DFT results

Formula; Space group; Functional; Mean density of states in a window of roughly ±0.2 eV centred on EF [states/eV per atom]; G_VRH [GPa]; Young's modulus (Voigt–Reuss–Hill average) [GPa]; Stiffness matrix element C11 [GPa]; Stiffness matrix element C12 [GPa]; Stiffness matrix element C13 [GPa]
Mn5Si; P-62m; PBEsol; 0.905; 89.85; 244.6; 438.0; 286.9; 168.6